## Li3Ag intermetallic [Pm-3m]
DFT-PBE results
remark: doubtful: the cell and its end members may not have kept one structure
mixing energy relative to Li and Ag in the Fm-3m structure: -140.3 meV atom⁻¹

## LiAg3 intermetallic [Pm-3m]
DFT-PBE results
remark: doubtful: the cell and its end members may not have kept one structure
mixing energy relative to Li and Ag in the Fm-3m structure: -144.9 meV atom⁻¹